PBEsol gives sodium replacing barium in Ruddlesden-Popper Ba<sub>2</sub>O<sub>4</sub>Sn (I4/mmm) (substitution level 1/10) a substitution energy of 4.6 eV.

rMS-RPBEl gives the (100) surface of Ca2MgS3 (Immm) (11.6 Å film) an electron affinity χ of 2.2 eV.

PBEsol gives CoMoNb<sub>2</sub> (P4/mmm) an average volume per atom of 15 Å^3/atom.

HSEsol predicts that the HfS (110) surface (I4<sub>1</sub>md) (slab thickness = 11.9 Å) has an electron affinity χ of 2.7 eV.

DD-r2SCANH gives iodine replacing bromine in Br<sub>2</sub>Cl<sub>4</sub>Cs<sub>2</sub>Sn (I4/mmm) (substitution level 1/8) (remark: doubtful) a computed largest gap near E<sub>F</sub> of 4.548 eV.

r2SCAN+SOC predicts that Ir<sub>3</sub>Zn<sub>7</sub> (C2/m) has a computed bandgap of 0.0 eV.

HSE06 gives a neutral Hf interstitial in Hf2Nb2C3 (P-1) (35-atom cell, from the pure elements) (remark: doubtful: it includes the strain energy of another functional's geometry) a formation enthalpy of 7.1 eV.

PET-OMat-S (machine-learned potential) gives a neutral gallium vacancy (site 3 of 3) in As<sub>5</sub>Ga<sub>6</sub>P (P31m) (36-atom supercell, referenced to the pure elements) a formation enthalpy of 3.0 eV.

HSEsol predicts that bromine replacing sulfur in S<sub>2</sub>Sc<sub>3</sub>Te<sub>2</sub> (P-1) (substitution level 1/10) has a density of states within about 0.4 eV of the Fermi energy of 0.290 states/eV per atom.

N12 predicts that the (010) surface of Sc3NiZn2 (Cmmm) (13.7 Å film) (remark: doubtful: it includes the strain energy of another functional's geometry) has a surface energy per unit area of 1.5 J/m².

HSE06 gives CoNb (P6<sub>3</sub>/mmc) a density of states within about 0.4 eV of the Fermi energy of 0.820 states/eV per atom.

RS-DDH gives a neutral gallium vacancy (site 2 of 2) in AlAs<sub>7</sub>Ga<sub>6</sub> (R3) (42-atom host supercell) (remark: doubtful) a computed largest gap near E<sub>F</sub> of 0.734 eV, a total spin moment per cell of 3 Bohr magnetons and a maximum local spin moment of 0.260 Bohr magnetons.

PBEsol gives lithium replacing nickel (next to 3 Co and 9 Ni) in Co<sub>2</sub>FeNi<sub>4</sub> (R3m) (doped with 25% lithium) a density of states within about 0.4 eV of the Fermi energy of 1.049 states/eV per atom, a spin polarization around the Fermi energy of -55.30 %, a total spin moment per cell of 7.417 Bohr magnetons and a maximum local spin moment of 2.475 Bohr magnetons.

TASK predicts that the Li<sub>2</sub>O<sub>3</sub>Ta (010) surface (C2/m) (slab thickness = 13.2 Å) has a computed bandgap of 1.2 eV.

r2SCAN gives O<sub>6</sub>SbTeTl (P312) a m<sub>e</sub>* of 0.39 m_e.

HSE06 gives a neutral O vacancy (site 3 of 3) in B-Ta2O5 (C2/c) (28-atom cell, Ta-rich) (remark: doubtful: it includes the strain energy of another functional's geometry) a formation enthalpy of 2.4 eV.

r2SCAN gives Ge substituting for Ta in Ba2BiTaO6 (R-3) (1 in 4) a maximum local spin moment of 0.056 Bohr magnetons.

mBEEF predicts that the (010) surface of Sc2Pt4AlSi (Amm2) (8.8 Å film) has a density of states within about 0.2 eV of the Fermi energy of 0.410 states/eV per atom.

PBEsol gives silicon replacing niobium in anti-NiAs-type NNb (substitution level 1/18) a density of states within about 0.4 eV of the Fermi energy of 0.263 states/eV per atom.

AM05 predicts that Pt2Si3 (P63/mmc) has a density of states within about 0.4 eV of the Fermi energy of 0.294 states/eV per atom.

r2SCAN gives Rb2ScInBr6 (R-3) a computed largest gap near E<sub>F</sub> of 2.597 eV and a computed ε(lowest unoccupied) − ε(highest occupied) of 2.597 eV.

PBEsol gives the (100) surface of MgHg2Te3 (Cmc21) (6.9 Å film) a surface energy per unit area of 0.2 J/m².

r2SCAN gives the neutral gallium self-interstitial in Au<sub>8</sub>Ga<sub>2</sub>Mg (P-1) (33-atom host supercell) a density of states within about 0.4 eV of the Fermi energy of 0.266 states/eV per atom.

AM05 predicts that LaScZn2 (P4/mmm) has a computed bandgap of 0.0 eV.

r2SCAN predicts that a neutral C vacancy in Cs2MgFeC6N6 (Fm-3m) (32-atom cell) has a total spin moment per cell of 2 Bohr magnetons and a maximum local spin moment of 1.100 Bohr magnetons.

r2SCAN gives the Ga<sub>5</sub>N<sub>2</sub>P<sub>2</sub>Sb (11-20) surface (R3m) (slab thickness = 3.6 Å) an avg. NN distance r<sub>NN</sub> of 2.059 Å, a slab thickness d between the centres of the outermost atoms of 3.207 Å and a minimum interatomic distance of 1.857 Å.

HSE06 gives fluorine replacing oxygen (site 1 of 2) in Na<sub>5</sub>NpO<sub>6</sub> (C2/m) (substitution level 1/18) a computed ε(lowest unoccupied) − ε(highest occupied) of 2.878 eV, a total spin moment per cell of 1 Bohr magnetons and a maximum local spin moment of 1.238 Bohr magnetons.

r2SCAN gives a neutral oxygen vacancy (next to 3 Mg and 1 Sn) in HfMg<sub>4</sub>O<sub>8</sub>Sn (F-43m) (28-atom host supercell) an average nearest-neighbor outward relaxation at the defect site of 0.054 Å and a maximum host-atom displacement Δr<sub>max</sub> of 0.200 Å.

HSE06 gives lead replacing gallium in GaIrSc (Pnma) (substitution level 1/8) a density of states within about 0.4 eV of the Fermi energy of 0.394 states/eV per atom.

PBEsol gives gold replacing nickel in AgAl<sub>6</sub>Cu<sub>2</sub>Ni (P3m1) (substitution level 1/4) a density of states within about 0.4 eV of the Fermi energy of 0.281 states/eV per atom.

rev-vdW-DF2 gives Hf<sub>3</sub>PTe<sub>3</sub> (P2<sub>1</sub>/m) (remark: doubtful: it includes the strain energy of another functional's geometry) an E<sub>form</sub> of -1.0 eV/atom.

mBEEF predicts that a neutral scandium-on-lanthanum antisite in LaNi<sub>4</sub>Sc (F-43m) (24-atom host supercell) has a density of states within about 0.4 eV of the Fermi energy of 0.694 states/eV per atom.